monoclinic CdAu2SiSe3Te [Cm] | PBEsol | formation energy from the elements -0.16 eV atom⁻¹
cubic HgSn3S4 [P-43m] | r2SCAN-L | formation energy from the elements -0.13 eV atom⁻¹